Formula	Space group	Functional	Result
Tl2SiP2	Ibam	r²SCAN	formation energy -0.04 eV atom⁻¹
Nb2V4ZnAl	Pmmm	r²SCAN	largest atomic magnetic moment 1.47 μ_B; saturation magnetization 0.00 T; absolute value of the spin polarization at EF 0.0 %; magnetic energy difference ΔE = E_other − EFM (lowest-energy other order) -54 meV per magnetic atom